PtPdNi2 (C2/m) by LDA → magnetic moment 0.50 μB/atom
Fe2Co3Ag3 (P4mm), -1.2% uniaxial strain along [100] by GGA-PBE → magnetic moment 1.32 μB/atom